Computed values

Calculations on S at the Cl position in rhombohedral CuSr2O2Cl (space group R-3m, no. 166) (1 out of 4) with r²SCAN yield a net spin moment of the cell of 1 μB.

With r²SCAN, we obtain for cubic AlNiIrZr (space group F-43m, no. 216) a density of states within about 0.4 eV of the Fermi level of 0.639 states/eV per atom.

With LDA, we obtain for Ga5Ge (space group Cmmm) a volume of 17.4 Å³/atom.

With PET-OMat-S (machine-learned potential), we obtain for trigonal Pt2La2SbP (space group P3m1, no. 156) a lowest optical phonon at the zone centre (negative if imaginary) of 54.83 cm⁻¹.

With TM, we obtain for tetragonal Cd4MgS3Te2(100) (space group I-4m2, no. 119) (6.5-Å-thick slab) an ionization potential of 5.29 eV.

With r2SCAN+SOC, we obtain for tetragonal RhBa2(110) (space group P4_2/mnm, no. 136) (10.1-Å-thick slab) a surface energy of 0.34 J/m2.

Calculations on monoclinic CuY6Se3S2(010) (space group C2/m, no. 12) (17.8-Å-thick slab) with r²SCAN yield a density of states within about 0.2 eV of the Fermi level of 0.311 states/eV per atom.

With GGA-PBEsol, we obtain for Al at the Fe position in orthorhombic FeZr3N (space group Cmcm, no. 63) (1 out of 6) a lattice constant a of 3.259 Å, a lattice constant b of 11.17 Å, a lattice constant c of 8.692 Å, a mean distance from the doped site to its 6 nearest neighbours of 2.755 Å and a change in volume per atom of 1.511 %.

With vdW-DF2, we obtain for trigonal Pb2MgSSe2(11-20) (space group P3m1, no. 156) (10.2-Å-thick slab) (remark: doubtful: it includes the strain energy of another functional's geometry) a surface energy of 0.40 J/m2.

With r2SCAN+rVV10, we obtain for VSe (space group Cmcm) a theoretical widest gap near the Fermi level of 1.123 eV and a theoretical gap between filled and empty levels of 1.123 eV.

With r²SCAN, we obtain for monoclinic MgSr8Ba2(100) (space group C2/m, no. 12) (8.3-Å-thick slab) a surface energy of 0.37 J/m2.

Calculations on γ-FeLiO2 with GGA-PBEsol yield a magnetic moment of 0.74 μB/atom.

With r²SCAN, we obtain for tetragonal Mo5V4 (space group I4/mmm, no. 139) a volume of 14.5 Å³/atom.

With r²SCAN, we obtain for a (110) film of Al2Se3 (about 7 Å thick) an ionization potential of 6.49 eV.

With LDA, we obtain for Sb substituting for W in a sheet of WSe2 (1 in 12) a theoretical widest gap near the Fermi level of 0.608 eV and a theoretical gap between filled and empty levels of 0.000 eV.

With HSE, we obtain for monoclinic Cd2SrK2O4 (space group C2/m, no. 12) a formation energy of -1.49 eV/atom.

With HSE, we obtain for Y2Ge2O7 (space group P43212) a bulk modulus of 147 GPa.

With r²SCAN, we obtain for tetragonal Np3ThO4Se4 (space group I4mm, no. 107) (remark: doubtful: it includes the strain energy of another functional's geometry) a formation energy of -2.81 eV/atom.

Calculations on tetragonal AgPd2Hf (space group P4/mmm, no. 123) with LDA (remark: doubtful: it includes the strain energy of another functional's geometry) yield a formation energy of -0.57 eV/atom.

Calculations on trigonal Zn4Hg2SeTe5 (space group P3m1, no. 156) with HSE yield a lattice constant a of 4.389 Å and a lattice constant c of 21.65 Å.

With r²SCAN, we obtain for tetragonal Rh3MnHf4(110) (space group P4/mmm, no. 123) (4.5-Å-thick slab) a density of states within about 0.2 eV of the Fermi level of 0.759 states/eV per atom, a spin polarisation near the Fermi level of -21.94 % and a largest spin moment on one atom of 3.416 μB.

With GGA-PBEsol, we obtain for cubic AuPdCa2(110) (space group Fm-3m, no. 225) (10.0-Å-thick slab) a surface energy of 0.72 J/m2.

With r²SCAN, we obtain for monoclinic MgLiCl2Br(010) (space group P2_1/m, no. 11) (9.4-Å-thick slab) a theoretical band gap of 5.38 eV.

With r2SCAN+rVV10, we obtain for a neutral vacant O site in monoclinic MgH4O2At2 (space group C2/m, no. 12) (36-site supercell, all Δμ = 0 relative to the elemental phases) (remark: doubtful: it includes the strain energy of another functional's geometry) a formation energy of 3.76 eV.